DFT results

1. pristine (100) surface of TiN, tris(methylcyclopentadienyl)yttrium adsorbed on a full inhibitor layer of butanethiol (bound by BuSH → C4H9S* + ½ H2; 5.6 per nm²), less one molecule per cell,, cell footprint 1.78 nm², gas pressure set to 10 Pa: transition-state theory on optB88-vdW//r2SCAN+rVV10 (remark: not checked against measurements; its electronic state is in doubt; the reference layer relaxed to a lower form; with estimated vibrations) log10 of the equilibrium fractional coverage by the intact molecule, ignoring reactions (250 °C) -6.6
2. clean (111) surface of copper, Si2Cl6 adsorbed on a full inhibitor layer of aniline (bound by aniline → C6H6N* + ½ H2; 5.4 per nm²), cell footprint 1.48 nm², gas pressure set to 10 Pa: transition-state theory on optB88-vdW//r2SCAN+rVV10 (remark: not checked against measurements; with estimated vibrations) log10 of the equilibrium fractional coverage by the intact molecule, ignoring reactions (400 °C) -10.1